Simulation summary

compound & symmetry & system & method & remark & result \\
\hline
Se–Se pair (neutral atoms, isolated) & - & lowest unrestricted SCF solution located & scalar-relativistic r²SCAN & - & net number of unpaired electrons at 0.25 Å 2; net number of unpaired electrons at 0.3 Å 0.00; net number of unpaired electrons at 0.35 Å 0.00; net number of unpaired electrons at 0.4 Å 0.00; net number of unpaired electrons at 0.45 Å 0.00; net number of unpaired electrons at 0.5 Å 0.00 \\
Ca-Ta codoped zincblende GaN with 16.7% and 8.33% of the cations replaced, respectively & - & zero stress, one Ga36Ca8Ta4N48 special quasirandom structure (SQS) & r²SCAN+rVV10 & - & unit-cell volume per cation site 24.97 Å³ \\
amorphous HfO2 with 6.7 OH groups/nm² & - & surface Hf atom (bonded to 6 O, and to I of the adsorbate; 3.1 Å below the adsorbate-free surface's top heavy atom) beside intact adsorbed HfI4, surface coverage 0.84 nm⁻² & r²SCAN+rVV10 & one small patch, and a learned potential made the glass & minimum Hf–O bond length 2.03 Å; longest Hf–O bond length 2.22 Å; interatomic distance of the Hf-I bond (substrate to adsorbate) 3.34 Å \\
4H-SiC & P63mc & interstitial W, 4H polytype, charge +1, spin 1/2, about C3v symmetry, nucleus: Si with 4 C at 1.86 to 1.89 Å, 4.93 Å from the atom with the most spin, mean of 3 alike & r²SCAN on HSE06 geometries & - & site spin magnetisation (Voronoi-cell integration) 0.003 electrons \\
CH4 adsorbed on α-cristobalite SiO2(101) with 4.9 Si-CH3 per nm² & - & coverage 0.61 per nm², intact & RPBE-D3//r²SCAN+rVV10 & not checked against measurements & Ead (negative values indicate attraction to the surface) -0.17 eV \\
Cu2O(100) with a bridging OH density of 5.6 nm⁻², as a model of the native oxide on Cu & - & bis(ethylcyclopentadienyl)ruthenium adsorbed on a full inhibitor layer of butylphosphonic acid (bound by BuPO3H2 + OH* → PC4H10O3* + H2O; 5.6 per nm²), less one molecule per cell,, 1.43 nm² supercell, gas pressure 10 Pa & transition-state theory on HSE06-D3(BJ)//r²SCAN+rVV10 & not checked against measurements; the reference layer relaxed to a lower form; with estimated vibrations & log10 of the equilibrium site occupancy (fraction of sites) by the intact molecule at 250 °C, neglecting reactions -8.4 \\
a 6-atom Rh cluster on Mo(110) & - & lowest form found, unreacted with the surface & RPBE & the same calculation in r2SCAN+rVV10 missed its lab check & Eb/n relative to isolated adatoms (positive = attractive) 0.11 eV; detachment energy of one atom to an isolated adatom 0.13 eV; formation energy per atom with respect to bulk metal -0.57 eV; cluster binding energy per atom with respect to atoms in vacuum (> 0 if bound) 5.56 eV; energy required to break up into separate 4- and 2-atom clusters on the surface 0.33 eV; energy required to break up into separate 3- and 3-atom clusters on the surface 0.38 eV \\
aqueous CH2N5⁻ & - & singlet; ligand, in any protonation state: 5-aminotetrazolate & ωB97M-V/SMD//B3LYP-D4 with no outer waters & - & IAO charge on the most negative donor atom -0.46 e; highest IAO charge on any H atom 0.323 e \\